Calculated properties

Task: estimate the r²SCAN result for RbSrIrH6 (F-43m).
Answer: gap slope with pressure 16.9 meV/GPa, calculated gap slope with log volume -0.60 eV, calculated least direct gap slope with log volume -0.91 eV and hydrostatic bulk modulus 35.6 GPa

Task: estimate the r²SCAN+rVV10 result for monoclinic C5H9NO2PbS (P2_1).
Answer: gap slope with pressure -37.3 meV/GPa, calculated gap slope with log volume 0.77 eV, calculated least direct gap slope with log volume -0.36 eV and hydrostatic bulk modulus 20.6 GPa

Q: What does r²SCAN give for PbFCl-type praseodymium oxide chloride (P4/nmm) (remark: 4f levels left out)?
A: The gap slope with pressure is -53.9 meV/GPa, the calculated gap slope with log volume is 4.38 eV, the calculated least direct gap slope with log volume is 3.85 eV and the hydrostatic bulk modulus is 81.4 GPa.

Q: What does r²SCAN+rVV10 give for rhombohedral AgScTe2 (R3m)?
A: The gap slope with pressure is -72.2 meV/GPa, the calculated gap slope with log volume is 3.80 eV, the calculated least direct gap slope with log volume is 1.64 eV and the hydrostatic bulk modulus is 52.6 GPa.

Q: What does r²SCAN+U give for NiGa2VO6 (C2/c)?
A: The gap slope with pressure is -11.3 meV/GPa, the calculated gap slope with log volume is 1.98 eV, the calculated least direct gap slope with log volume is 2.14 eV, the log moment slope with log volume is 0.21 and the hydrostatic bulk modulus is 175 GPa.

Task: estimate the r²SCAN result for TbBi2O4Cl (P4/mmm) (remark: 4f levels left out).
Answer: gap slope with pressure -20.5 meV/GPa, calculated gap slope with log volume 1.43 eV, calculated least direct gap slope with log volume 2.29 eV and hydrostatic bulk modulus 69.6 GPa

Q: What does r²SCAN+rVV10 give for TaCl4F (I-4)?
A: The gap slope with pressure is -46.5 meV/GPa, the calculated gap slope with log volume is 0.51 eV, the calculated least direct gap slope with log volume is 0.50 eV and the hydrostatic bulk modulus is 11.1 GPa.

Q: What does r²SCAN give for orthorhombic KNaPtP2 (Cmcm)?
A: The gap slope with pressure is -242 meV/GPa, the calculated gap slope with log volume is 7.42 eV, the calculated least direct gap slope with log volume is 5.12 eV and the hydrostatic bulk modulus is 30.7 GPa.

Task: estimate the r²SCAN+rVV10 result for trigonal IrPCl2 (P3m1).
Answer: gap slope with pressure -22.1 meV/GPa, calculated gap slope with log volume 0.82 eV, calculated least direct gap slope with log volume 0.71 eV and hydrostatic bulk modulus 37.0 GPa

Q: What does r²SCAN+rVV10 give for monoclinic Y2Ag2Te3Se (Cm)?
A: The gap slope with pressure is -18.7 meV/GPa, the calculated gap slope with log volume is 0.94 eV, the calculated least direct gap slope with log volume is 0.94 eV and the hydrostatic bulk modulus is 50.5 GPa.

Q: What does r²SCAN+U give for cubic Sc2V2O7 (Fd-3m)?
A: The gap slope with pressure is -3.2 meV/GPa, the calculated gap slope with log volume is 0.71 eV, the calculated least direct gap slope with log volume is -1.25 eV, the log moment slope with log volume is 0.42 and the hydrostatic bulk modulus is 223 GPa.

Task: estimate the r²SCAN result for AgGaO(SeO4) (C2/c).
Answer: gap slope with pressure 6.7 meV/GPa, calculated gap slope with log volume -0.58 eV, calculated least direct gap slope with log volume -0.96 eV and hydrostatic bulk modulus 86.2 GPa